Calculations on Ca5Si6O17·5H2O [Cm] with r²SCAN+rVV10 yield a net magnetization of 0.00 μ_B/atom.